DFT results

crystal  symmetry  experiment  functional  remark  formation energy from the elements [eV per atom]
Mg₃HgSe₄  No. 166  -  BEEF-vdW  -  -0.9
NaRbTa₂S₄  No. 164  -  TPSS  -  -1.2
Pb₂GeSe₂Te  No. 156  -  GGA-PBEsol  -  -0.4
CaHOBr  No. 186  -  RPA@r2SCAN  -  -2.2
RbScTe2  R-3m  -  r²SCAN  -  -1.5
Al₅P₄As  No. 44  -  r²SCAN  -  -0.7
WTiSiGe₃  No. 38  -  MS-B86bl  doubtful: it includes the strain energy of another functional's geometry  -0.2
Sc2S2Te  Immm  -  LDA  doubtful: it includes the strain energy of another functional's geometry  -1.8
Mo₂NiGa  No. 216  -  RPA@PBEsol  doubtful: it includes the strain energy of another functional's geometry  0.1
CsYZnSe3  Cmcm  -  LDA  doubtful: it includes the strain energy of another functional's geometry  -1.4
HfZr₂TiN₂  No. 6  -  SevenNet-l3i5 (machine-learned potential)  -  -1.3
ScPtAl  No. 189  -  HSE  -  -1.3
TiMoRu3Ir3  P4mm  -  HSE  doubtful: it includes the strain energy of another functional's geometry  -0.4
PtLiZn  No. 107  -  RPA@r2SCAN  -  -0.5
SrCu₅  No. 216  -  MACE-MPA-0 (machine-learned potential)  -  0.0
NaCaAsO4  I-4  -  GGA-PBEsol  -  -2.0
CsNa₂SbSe₄  No. 121  -  r²SCAN  -  -1.0
Ca2Cu2SiGe  P-6m2  -  GGA-PBEsol  -  -0.4
Sr₃CaAg₆In₂  No. 6  -  GAM  -  -0.1
CoFCl  No. 11  -  rVV10  -  -1.3
TaW3N4  Cmm2  -  SevenNet-l3i5 (machine-learned potential)  -  -0.4
Ba₂SrPbSe₄  No. 10  -  WC  doubtful: it includes the strain energy of another functional's geometry  -1.7
SnSi5  I-4m2  -  PET-OMAD-S (machine-learned potential)  -  0.1
Hf₂TiN₃  No. 139  -  OFR2  -  -2.0
MoPtCu  No. 187  -  r2SCAN+SOC  -  -0.1
CuBiZrS₄  No. 74  -  r²SCAN  -  -1.0
PdAuCu  No. 107  -  HSE  doubtful: it includes the strain energy of another functional's geometry  -0.2
Pt₃Au₂Cu  No. 164  -  MACE-MPA-0 (machine-learned potential)  -  0.0
HgS  P42/mnm  HgS (cinnabar, P3121): formation enthalpy = -13.9 kcal/mol (red form)  r2SCAN+D3(BJ)-ATM  -  -0.2
Sr₄SbAs  No. 123  -  PET-OMat-S (machine-learned potential)  -  -0.8
Ni₆Zn₂N  No. 225  -  r²SCAN  -  -0.2
LuSi₂TaO₈  No. 82  -  GGA-PBEsol  -  -3.0